Computed values

formula; space group; case; theory; remark; result
CsTlCl3; Fm-3m; -3% biaxial strain in the (001) plane; DFT (r2SCAN); -; "direction-averaged hole mass mh (harmonic mean) 0.527 mₑ; energy relative to the unstrained structure 11.22 meV/atom; ⟨σ∥⟩ (tension positive) -1.723 GPa"
In5Al2PAs6; Imm2; -1.5% biaxial strain in the (001) plane, other dimensions held; DFT-PBE; -; direction-averaged hole mass mh (harmonic mean) 0.095 mₑ
GaInSe2; -; ultrathin sheet; WC; doubtful; direction-averaged hole mass mh (harmonic mean) 2.913 mₑ
Br3Cl3Cs2Sn2; P-4m2, #115; -; PBE+D3; -; direction-averaged hole mass mh (harmonic mean) 0.076 mₑ
defect chalcopyrite Ga2Se4Zn; -; -; optB88-vdW; -; direction-averaged hole mass mh (harmonic mean) 0.275 mₑ
ilmenite-type MnNiO3; R-3, #148; +4.5% [1-100] uniaxial strain; PW91; "not the ground state; doubtful"; direction-averaged hole mass mh (harmonic mean) 1.764 mₑ
As4BrClI2Se4; -; ultrathin sheet, +1.5% uniaxial strain along the shortest lattice vector; DFT-PBEsol; -; "direction-averaged hole mass mh (harmonic mean) 1.085 mₑ; energy relative to the unstrained structure 1.096 meV/atom; uniaxial stress as force per unit width (positive for tension) 0.811 N/m"
rock-salt BaSe; Fm-3m; at 0.5 GPa; DFT (r2SCAN); -; direction-averaged hole mass mh (harmonic mean) 0.502 mₑ
N2OTiZr; Cc, #9; under biaxial strain of -1% in the (001) plane; DFT-PBE; -; "direction-averaged hole mass mh (harmonic mean) 1.576 mₑ; energy relative to the unstrained structure 3.043 meV/atom; ⟨σ∥⟩ (tension positive) -4.186 GPa"
MgO3Zn2; P3m1, #156; (0001) biaxial strain, ε∥ = +3%, ε⊥ = 0; DFT-PBE; -; "direction-averaged hole mass mh (harmonic mean) 0.793 mₑ; energy relative to the unstrained structure 18.46 meV/atom; ⟨σ∥⟩ (tension positive) 7.718 GPa"
IO4PY4; C2/m, #12; -; DFT-PBEsol; doubtful: the gap is so narrow that the bands may be inverted; direction-averaged hole mass mh (harmonic mean) 0.430 mₑ
Hg3Mg2S4Se; R3m, #160; -; DFT-PBE; -; direction-averaged hole mass mh (harmonic mean) 0.164 mₑ
B3N4Sc; Cm, #8; -; DFT (r2SCAN); doubtful; direction-averaged hole mass mh (harmonic mean) 1.624 mₑ
matlockite (PbFCl); P4/nmm; -; GLLB-SC; -; direction-averaged hole mass mh (harmonic mean) 1.106 mₑ
O9Pb3Ti2Zr; P4/mmm, #123; -; AM05; doubtful; direction-averaged hole mass mh (harmonic mean) 1.642 mₑ
S8Sn3Zr; R-3m, #166; under biaxial strain of +1.5% in the (0001) plane; DFT (r2SCAN); -; "direction-averaged hole mass mh (harmonic mean) 1.020 mₑ; energy relative to the unstrained structure 3.313 meV/atom; ⟨σ∥⟩ (tension positive) 1.437 GPa"
C2SiTi; Cm, #8; using the HfSiC2 cell parameters; TPSS; -; direction-averaged hole mass mh (harmonic mean) 1.633 mₑ
La4O9Y2; C2/m, #12; under 10 GPa; DFT-PBEsol; doubtful; direction-averaged hole mass mh (harmonic mean) 1.547 mₑ
LiNaOS; P3m1, #156; -; AM05; -; direction-averaged hole mass mh (harmonic mean) 1.136 mₑ
Ge5Si9; R3m, #160; under biaxial strain of +1% in the (10-10) plane; RPBE; -; direction-averaged hole mass mh (harmonic mean) 0.173 mₑ
MgZnO2; R3m; at 2 GPa; DFT-PBE; -; direction-averaged hole mass mh (harmonic mean) 0.763 mₑ
MoSeTe; P-6m2, #187; under biaxial strain of +2.25% in the (0001) plane; DFT (r2SCAN); doubtful: the gap is so narrow that the bands may be inverted; direction-averaged hole mass mh (harmonic mean) 0.798 mₑ
Sc4InN5; C2/m; -; DFT (r2SCAN); -; direction-averaged hole mass mh (harmonic mean) 0.551 mₑ
Au6Cs4S5; P31m, #157; under 2 GPa; DFT-PBEsol; -; direction-averaged hole mass mh (harmonic mean) 2.011 mₑ